First-principles data

At the HSE06 level, Zr2AgGa in P4/mmm shows a lowest zone-center optical phonon frequency (negative if imaginary) of 106.1 cm^-1.
According to TM, Pb2HgZnO6 in R3 has a ΔH_mix relative to ZnPbO3 (R3c) and HgPbO3 (R3c) of 13.20 meV/atom.